Computed values

clean Mo(110), reaction [O]* + Mo(cht)(CO)3 → [O]Mo(cht)(CO)2* + CO (Mo(cht)(CO)3 = tricarbonyl(cycloheptatriene)molybdenum) at a full inhibitor layer of acetic acid (bound by AcOH → C2H3O* + O* + ½ H2; 3.9 per nm²), 1.54 nm² cell, gas at 10 Pa; transition-state theory on r²SCAN+rVV10 (remark: not checked against measurements; a spectator ligand has slipped on or left its metal; from a constrained structure, not a true saddle; with estimated vibrations); log10 of the site-normalized net reaction rate in s⁻¹ at 150 °C, with competing channels neglected -10.6; log10 of the site-normalized net reaction rate in s⁻¹ at 250 °C, with competing channels neglected -8.5; log10 of the site-normalized net reaction rate in s⁻¹ at 350 °C, with competing channels neglected -7.3
Ru(0001) surface with a full monolayer of hydrogen adsorbed at fcc sites, reaction Hf(MeCp)2Me(OMe) → C14H19HfO* + H* (by C-H scission; Hf(MeCp)2Me(OMe) = methoxo(methyl)bis(methylcyclopentadienyl)hafnium), 1.01 nm² cell, gas at 10 Pa; transition-state theory on r²SCAN+rVV10 (remark: this method missed its lab check on sticking probabilities; another reaction may be faster; assumes that the H is carried off; crowded by its periodic images); log10 of the site-normalized net reaction rate in s⁻¹ at 150 °C, with competing channels neglected -9.8; log10 of the site-normalized net reaction rate in s⁻¹ at 250 °C, with competing channels neglected -8.3; log10 of the site-normalized net reaction rate in s⁻¹ at 350 °C, with competing channels neglected -7.3; log10 of the site-normalized net reaction rate in s⁻¹ at 450 °C, with competing channels neglected -6.5
a-Al2O3 (7.2 OH/nm²), reaction O-H* + GaCl3 → O-GaCl2* + HCl at a full inhibitor layer of aniline (bound by aniline + OH* → C6H6N* + H2O; 4.5 per nm²), less one molecule per cell,, 1.11 nm² cell, gas at 10 Pa; transition-state theory on r²SCAN+rVV10 (remark: not checked against measurements; one patch of a glass that a learned potential made; the slab has a lower form; with estimated vibrations); log10 of the site-normalized net reaction rate in s⁻¹ at 150 °C, with competing channels neglected 2.4; log10 of the site-normalized net reaction rate in s⁻¹ at 250 °C, with competing channels neglected 2.5; log10 of the site-normalized net reaction rate in s⁻¹ at 350 °C, with competing channels neglected 1.9
bare amorphous HfO2, reaction Ru(tmm)(CO)3 → Ru(tmm)(CO)2* + CO (Ru(tmm)(CO)3 = tricarbonyl(trimethylenemethane)ruthenium), 1.19 nm² cell, gas at 10 Pa; transition-state theory on optB88-vdW//r²SCAN+rVV10 (remark: r2SCAN+rVV10 missed its lab check on sticking probabilities; one patch of a glass that a learned potential made; the adsorbed molecule has a nearly broken bond); log10 of the site-normalized net reaction rate in s⁻¹ at 150 °C, with competing channels neglected -3.1; log10 of the site-normalized net reaction rate in s⁻¹ at 250 °C, with competing channels neglected -2.7; log10 of the site-normalized net reaction rate in s⁻¹ at 350 °C, with competing channels neglected -2.4; log10 of the site-normalized net reaction rate in s⁻¹ at 450 °C, with competing channels neglected -2.2
clean Cu(111), reaction HfCl4 → HfCl3* + Cl* at a full inhibitor layer of 1,3-diisopropylimidazol-2-ylidene (bound by IiPr → IiPr*; 1.3 per nm²), less one molecule per cell,, 1.48 nm² cell, gas at 10 Pa; transition-state theory on r²SCAN+rVV10 (remark: not checked against measurements; the product can fall back, so it assumes a further step that takes 1 s; with estimated vibrations); log10 of the site-normalized net reaction rate in s⁻¹ at 150 °C, with competing channels neglected -0.7; log10 of the site-normalized net reaction rate in s⁻¹ at 250 °C, with competing channels neglected -0.4; log10 of the site-normalized net reaction rate in s⁻¹ at 350 °C, with competing channels neglected -0.8
clean W(110), reaction Hf(NMe2)4 → C8H23HfN4* + H* (by C-H scission; Hf(NMe2)4 = tetrakis(dimethylamido)hafnium) at a full inhibitor layer of 1-hexene (bound by BuCHCH2 → C6H11* + ½ H2; 3.4 per nm²), less one molecule per cell,, 1.48 nm² cell, gas at 10 Pa; transition-state theory on optB88-vdW//r²SCAN+rVV10 (remark: not checked against measurements; assumes that the H is carried off; with estimated vibrations); log10 of the site-normalized net reaction rate in s⁻¹ at 150 °C, with competing channels neglected -4.5; log10 of the site-normalized net reaction rate in s⁻¹ at 250 °C, with competing channels neglected -4.9; log10 of the site-normalized net reaction rate in s⁻¹ at 350 °C, with competing channels neglected -5.2
α-cristobalite SiO2(101) with 4.9 single silanols per nm², reaction O-H* + Ru(tmm)(CO)3 → O-Ru(CO)3(tmm·H)* (Ru(tmm)(CO)3 = tricarbonyl(trimethylenemethane)ruthenium) at a full inhibitor layer of (dimethylamino)trimethylsilane (bound by SiMe3(NMe2) + H* → SiC3H9* + C2H7N; 2.5 per nm²), 1.63 nm² cell, gas at 10 Pa; transition-state theory on r²SCAN+rVV10 (remark: not checked against measurements; from a constrained structure, not a true saddle; the product can fall back, so it assumes a further step that takes 1 s; with estimated vibrations); log10 of the site-normalized net reaction rate in s⁻¹ at 150 °C, with competing channels neglected -24.7; log10 of the site-normalized net reaction rate in s⁻¹ at 250 °C, with competing channels neglected -22.7; log10 of the site-normalized net reaction rate in s⁻¹ at 350 °C, with competing channels neglected -21.3
NH2/NH-terminated amorphous Si3N4 (4.3 NH2/nm², 4.3 NH/nm²), reaction [C6H5O]* + Hf(NMe2)4 → NMe2* + [C6H5O]Hf(NMe2)3 (Hf(NMe2)4 = tetrakis(dimethylamido)hafnium) at a full inhibitor layer of phenol (bound by phenol → C6H5O* + H*; 1.7 per nm²), less one molecule per cell,, 1.16 nm² cell, gas at 10 Pa; transition-state theory on rev-vdW-DF2//r²SCAN+rVV10 (remark: not checked against measurements; from a constrained structure, not a true saddle; its edge-sharing tetrahedra may be unusually reactive; one patch of a glass that a learned potential made; the slab has a lower form; with estimated vibrations); log10 of the site-normalized net reaction rate in s⁻¹ at 150 °C, with competing channels neglected -10.6; log10 of the site-normalized net reaction rate in s⁻¹ at 250 °C, with competing channels neglected -9.7; log10 of the site-normalized net reaction rate in s⁻¹ at 350 °C, with competing channels neglected -9.1
a-TiO2 (4.1 OH/nm²), reaction Ru(acac)2(CO)2 → Ru(acac)(CO)2* + acac* (Ru(acac)2(CO)2 = bis(acetylacetonato)dicarbonylruthenium), 1.46 nm² cell, gas at 10 Pa; transition-state theory on optB88-vdW//r²SCAN+rVV10 (remark: r2SCAN+rVV10 missed its lab check on sticking probabilities; a lower, reacted state exists; one patch of a glass that a learned potential made; the product can fall back, so it assumes a further step that takes 1 s; the saddle may be that of another motion); log10 of the site-normalized net reaction rate in s⁻¹ at 150 °C, with competing channels neglected -4.8; log10 of the site-normalized net reaction rate in s⁻¹ at 250 °C, with competing channels neglected -7.0; log10 of the site-normalized net reaction rate in s⁻¹ at 350 °C, with competing channels neglected -8.7; log10 of the site-normalized net reaction rate in s⁻¹ at 450 °C, with competing channels neglected -9.9
non-crystalline RuO2 skin on Ru(0001) carrying 3.8 OH groups per nm² (native oxide of ruthenium, modelled), reaction O-H* + Ru(acac)3 → O-Ru(acac)2* + Hacac (Ru(acac)3 = tris(acetylacetonato)ruthenium), 1.57 nm² cell, gas at 10 Pa; transition-state theory on r²SCAN+rVV10 (remark: this method missed its lab check on sticking probabilities; one patch of a glass that a learned potential made); log10 of the site-normalized net reaction rate in s⁻¹ at 150 °C, with competing channels neglected -2.2; log10 of the site-normalized net reaction rate in s⁻¹ at 250 °C, with competing channels neglected 0.2; log10 of the site-normalized net reaction rate in s⁻¹ at 350 °C, with competing channels neglected -0.4; log10 of the site-normalized net reaction rate in s⁻¹ at 450 °C, with competing channels neglected -0.9
amorphous MoO3 with 4.1 × 10¹⁴ OH/cm² (model of Mo native oxide), reaction Mo(MeCp)(CO)2(NO) → Mo(MeCp)(CO)(NO)* + CO (Mo(MeCp)(CO)2(NO) = dicarbonyl(methylcyclopentadienyl)(nitrosyl)molybdenum), 1.46 nm² cell, gas at 10 Pa; transition-state theory on r²SCAN+rVV10 (remark: this method missed its lab check on sticking probabilities; an upper limit; from a constrained structure, not a true saddle; one patch of a glass that a learned potential made; other bonds change too; with estimated vibrations); log10 of the site-normalized net reaction rate in s⁻¹ at 150 °C, with competing channels neglected 1.7; log10 of the site-normalized net reaction rate in s⁻¹ at 250 °C, with competing channels neglected 0.9; log10 of the site-normalized net reaction rate in s⁻¹ at 350 °C, with competing channels neglected 0.4; log10 of the site-normalized net reaction rate in s⁻¹ at 450 °C, with competing channels neglected 0.0
hydroxylated hexagonal La2O3(0001) slab with a surface OH concentration of 10.0 nm⁻², reaction [C6H6N]* + MoCl5 → Cl* + [C6H6N]MoCl4 at a full inhibitor layer of aniline (bound by aniline + OH* → C6H6N* + H2O; 3.3 per nm²), less one molecule per cell,, 1.20 nm² cell, gas at 10 Pa; transition-state theory on rev-vdW-DF2//r²SCAN+rVV10 (remark: not checked against measurements; in the adsorbed product the ligand only bridges to the surface; the adsorbed precursor is ionized, so this holds only at about one per cell; the slab has a lower form; the surface has many forms, and lower ones may exist; with estimated vibrations); log10 of the site-normalized net reaction rate in s⁻¹ at 250 °C, with competing channels neglected 4.1; log10 of the site-normalized net reaction rate in s⁻¹ at 400 °C, with competing channels neglected 3.9; log10 of the site-normalized net reaction rate in s⁻¹ at 550 °C, with competing channels neglected 3.3